* C14H10Co2O10 (space group P-1): r²SCAN+rVV10 number of 2p electrons per oxygen atom in filled states 4.4, DOS-weighted average of E − E_VBM over occupied O 2p states -5.26 eV